InGaZnO4 in P2/m, Al on Zn's site next to interstitial O, Ga and Zn ordered in rows, charge +1, C1 symmetry, local vibrational mode: the 2nd highest of 4, an asymmetric Ga-O-Al stretch by RPBE at r2SCAN's lattice (remark: its lab check passed, but had no case like this; may lie within the host's longitudinal optical band) → harmonic frequency ω 724 cm-1
gaseous ReO2Cl, name: chlorodioxorhenium by ωB97X-D3(BJ) → harmonic vibrational frequency of mode 1 of 6 (ascending order) 113 cm-1, harmonic vibrational frequency of mode 2 of 6 (ascending order) 165 cm-1, harmonic vibrational frequency of mode 3 of 6 (ascending order) 320 cm-1, harmonic vibrational frequency of mode 4 of 6 (ascending order) 461 cm-1, harmonic vibrational frequency of mode 5 of 6 (ascending order) 1046 cm-1, harmonic vibrational frequency of mode 6 of 6 (ascending order) 1116 cm-1
4H-silicon carbide in No. 186, Sc_Si-C_i, 4H polytype, charge -1, Cs symmetry, local vibrational mode: the 3rd highest of 3, mostly of atoms other than the defect's C, in a phonon gap by RPBE at r2SCAN's lattice (remark: its lab check passed, but had no case like this) → harmonic frequency ω 655 cm-1
c-boron nitride, point defect H_i, charge -1, C3v symmetry, local vibrational mode: the 2nd highest of 2, a bend or wag of H across its bond to B, 2-fold degenerate by RPBE at r2SCAN's lattice → harmonic frequency ω 1895 cm-1